First-principles data

formula  space group  method  root mean square Fermi velocity [10⁵ m/s]  plasma energy along the a direction [eV]  b-axis plasma energy ħω_p [eV]  plasma frequency ω_p along c [eV]
Ni2Zn3Si  Fd-3m  r2SCAN meta-GGA  6.12  4.85  4.85  4.85